DFT results

Ag2CuVTe4 (P-42m) by HSE06 => calculated band gap 1.09 eV
Ba4CuIr2O9 (P1) by r²SCAN => calculated band gap 0.43 eV
BaSbCl (P21/m) by r2SCAN+rVV10 => calculated band gap 0.00 eV
Sc3Ir2Ga9 (Immm) by r²SCAN => calculated band gap 0.00 eV
Rb2CuBr4 (P4/mmm) by HSE06 => calculated band gap 2.22 eV
YPd5Ge (P4/mmm) by r²SCAN => calculated band gap 0.00 eV
RbNaMo3O10 (Pnma) by HSE06 => calculated band gap 4.30 eV
Cs3Np2OCl10 (I4/mmm) by HSE06 => calculated band gap 1.13 eV